Simulation summary

| Crystal | Method | Remark | Result |
|---|---|---|---|
| Os/AlSb (110) | r2SCAN with HSE06 band edges | this method failed a lab check: a barrier's change between two contacts on one III–V crystal; this method failed a lab check: a barrier's change between two nitrides or other such compounds on Si or Ge | barrier height Φ_Bn 0.81 eV; barrier height Φ_Bp 0.76 eV |
| a-Al0.7Zn0.3O1.35 gate dielectric on GaN | r2SCAN with hybrid band edges | a learned potential made the glass; this method failed a lab check: barrier for electrons | electron barrier height 1.749 eV |
| Sr5Ge3 on SiGe(110) | r2SCAN with HSE06 band edges | - | barrier height Φ_Bn 0.65 eV; barrier height Φ_Bp 0.39 eV |
| Zr5Si3/GaSb (110) | r2SCAN with HSE06 band edges | this method failed a lab check: a barrier's change between two contacts on one III–V crystal; this method failed a lab check: a barrier's change between two nitrides or other such compounds on Si or Ge | barrier height Φ_Bn 0.22 eV; barrier height Φ_Bp 0.32 eV |
| Pd2Ga/4H-SiC (0001) | r2SCAN with HSE06 band edges | this method failed its lab check | barrier height Φ_Bn 1.45 eV; barrier height Φ_Bp 1.69 eV |
| V2B3/InGaAs2 (110) | r2SCAN with HSE06 band edges | this method failed its lab check | barrier height Φ_Bn -0.17 eV; barrier height Φ_Bp 0.69 eV |
| Ni (111) coating on GaPO4 (01−12) (berlinite structure) | r2SCAN+rVV10 with HSE06 band edges | - | barrier height Φ_Bn 2.16 eV |
| P63/mmc Tb(0001) on Immm Sr2PdO3(001) | r2SCAN+rVV10 with HSE06 band edges | this method failed a lab check: a barrier's change between two metals on one substrate; 4f levels left out | barrier height Φ_Bn 0.92 eV; barrier height Φ_Bp 1.11 eV |
| Fd-3m HfMo2 (110) deposited on F-43m TiPtSn (110) | r2SCAN+rVV10 with HSE06 band edges | this method failed a lab check: a barrier's change between two metals on one substrate | barrier height Φ_Bn 0.85 eV; barrier height Φ_Bp 0.36 eV |
| TiPt3/AlN (000-1) | r2SCAN with HSE06 band edges | this method failed its lab check | barrier height Φ_Bn 2.59 eV; barrier height Φ_Bp 3.01 eV |
| Nb5Si3/Si (111), with Mg segregated at the interface | r2SCAN with HSE06 band edges | this method failed its lab check | barrier height Φ_Bn 0.31 eV; barrier height Φ_Bp 0.81 eV |
| Fm-3m ZrN(100) on Fm-3m MnO(100) | r2SCAN+rVV10 with HSE06 band edges | this method failed a lab check: a barrier's change between two metals on one substrate | barrier height Φ_Bn 0.24 eV; barrier height Φ_Bp 2.77 eV |
| I4/mcm W5Si3 (110) deposited on Fm-3m BaF2 (110) | r2SCAN+rVV10 with HSE06 band edges | this method failed a lab check: a barrier's change between two metals on one substrate | barrier height Φ_Bn 2.87 eV; barrier height Φ_Bp 5.96 eV |
| ErAs/AlN (10-10) | r2SCAN with HSE06 band edges | this method failed its lab check; 4f levels left out | barrier height Φ_Bn 2.65 eV; barrier height Φ_Bp 2.96 eV |
| a-Sc0.6Al0.4O1.5 gate dielectric on 4H-SiC | r2SCAN with hybrid band edges | a learned potential made the glass; this method failed a lab check: barrier for electrons | electron barrier height 1.198 eV |
| Fd-3m PrPt2(100) on P4/nmm BaHCl(001) | r2SCAN+rVV10 with HSE06 band edges | this method failed a lab check: a barrier's change between two metals on one substrate; 4f levels left out | barrier height Φ_Bn 1.17 eV; barrier height Φ_Bp 3.26 eV |